Simulation summary

Q: What does r²SCAN+rVV10//rev-vdW-DF2 give for the reaction Rh(MeCp)(chd)* → Rh(chd)* + (MeCp)* on Rh(111) precovered with 1.3 (MeCp) per nm² (1.57 nm² cell, chd: 1,3-cyclohexadiene) (remark: the same calculation in rev-vdW-DF2 missed its lab check on clean surfaces' barriers; any barrier to entering the layer is left out; the saddle is mainly another motion than the bond's breaking; the slab's lower magnetic state isn't used)?
A: The ETS − E(gas-phase reactant) is -0.77 eV.

Task: estimate the RPBE//rev-vdW-DF2 result for CH3CH2I* dissociation to CH3CHI* and H* on the Ir(111) surface with 1.9 preadsorbed EtCp ligands per nm² (lateral cell area: 1.61 nm²) (remark: any barrier to entering the layer is left out; a reactant or product has no intact minimum).
Answer: ETS − E(gas-phase reactant) 1.63 eV

Q: What does rev-vdW-DF2 give for the reaction Ru(dmpd)2* → Ru(CH3C(CH)CHC(CH2)CH3)(dmpd)* + H* on Ru(0001) precovered with 3.8 NH per nm² (1.59 nm² cell, dmpd: 2,4-dimethylpentadienyl) (remark: this method missed its lab check on clean surfaces' barriers; any barrier to entering the layer is left out)?
A: The ETS − E(gas-phase reactant) is -0.56 eV.

Task: estimate the rev-vdW-DF2 result for the reaction chd* → cyclo[CH2CHCHCHCHCH]* + H* on Mo(110) precovered with 1.1 PhMe per nm² (1.75 nm² cell, chd: 1,3-cyclohexadiene) (remark: this method missed its lab check on clean surfaces' barriers; any barrier to entering the layer is left out).
Answer: ETS − E(gas-phase reactant) -2.27 eV

Q: What does optB88-vdW//rev-vdW-DF2 give for Si3H8(ads) → SiH3SiH2(ads) + SiH3(ads) on the Si-terminated (10-12) surface of TaSi2 at a CH3O precoverage of 7.9 nm⁻² (lateral cell area: 1.53 nm²) (remark: the same calculation in rev-vdW-DF2 missed its lab check on clean surfaces' barriers; the layer has a lower arrangement that the search missed; the surface itself rearranges; counts from the reactant's rearranged layer; the top may be too high, as its layer is in a higher form than the reactant's; the search may have missed a lower arrangement of the layer; may include a further rebuilding of the surface; getting through the layer probably has a higher barrier; only an estimate, as no saddle converged)?
A: The ETS − E(gas-phase reactant) is 1.28 eV.

Task: estimate the optB88-vdW//rev-vdW-DF2 result for the reaction MoO2Cl2* → MoO2Cl* + Cl* on Si-terminated tetragonal MoSi2(112) precovered with 4.0 N(CH3)2 per nm² (lateral cell area: 1.24 nm²) (remark: the same calculation in rev-vdW-DF2 missed its lab check on clean surfaces' barriers; the saddle has no imaginary mode on a rigid slab; the surface itself rearranges; any barrier to entering the layer is left out).
Answer: ETS − E(gas-phase reactant) -2.67 eV

Task: estimate the rev-vdW-DF2 result for the reaction Ru(tmm)(CO)3* → Ru(CH2C(CH)CH2)(CO)3* + H* on Al/Ru-terminated RuAl(110) (tmm: trimethylenemethane) (remark: this method missed its lab check).
Answer: ETS − E(gas-phase reactant) -2.80 eV

Task: estimate the r²SCAN+rVV10//rev-vdW-DF2 result for SiH3CH3* → SiH2CH3* + H* on Cl-precovered, Si-terminated tetragonal WSi2(112) (8.0 Cl/nm²) (lateral cell area: 1.24 nm²) (remark: the same calculation in rev-vdW-DF2 missed its lab check on clean surfaces' barriers; the layer has a lower arrangement that the search missed; the surface itself rearranges; counts from the reactant's rearranged layer; the top may be too high, as its layer is in a higher form than the reactant's; may include a further rebuilding of the surface).
Answer: ETS − E(gas-phase reactant) 1.54 eV

Task: estimate the r²SCAN+rVV10//rev-vdW-DF2 result for the reaction TiCpCl3* → TiCpCl2* + Cl* on Al-terminated Al3Ti(110) precovered with 7.1 CH3 per nm² (1.4 nm² cell) (remark: the same calculation in rev-vdW-DF2 missed its lab check on clean surfaces' barriers; the layer has a lower arrangement that the search missed; the saddle has no imaginary mode on a rigid slab; the program warned about an electronic state; the search may have missed a lower arrangement of the layer; the layer is metastable).
Answer: ETS − E(gas-phase reactant) 0.26 eV